Simulation summary

According to DFT (r2SCAN), W at the symmetric Σ9 (221)[1-10] tilt GB in Rh (fcc) (substituting for Rh, 1.15 solute atoms per nm²) has a d_min(W-Rh) of 2.62 Å, a Bader charge of the W solute of 1.21 e and a change in grain boundary normal expansion with respect to the clean boundary of 0.01 Å.